r2SCAN meta-GGA gives ordered Hf$_{0.75}$Zr$_{0.25}$P (P3m1) a solar absorptance of a flat surface of 44 %, a localised surface plasmon Q factor (−ε$_1$/ε$_2$) for 633 nm light of 0.10, an optical reflectance for 633 nm light of 54 %, a reflectivity difference ΔR between polarisations at λ = 633 nm of 16 points and an intermediate principal plasma energy normalized to the largest of 1. r2SCAN+rVV10 predicts that Zr$_3$N$_2$S (P6$_3$/mmc) has a solar absorptance of a flat surface of 31 %, a localised surface plasmon Q factor (−ε$_1$/ε$_2$) for 633 nm light of 0.64, an optical reflectance for 633 nm light of 73 %, a luminous transmittance in daylight (10 nm film) of 23 % and a reflectivity difference ΔR between polarisations at λ = 633 nm of 11 points.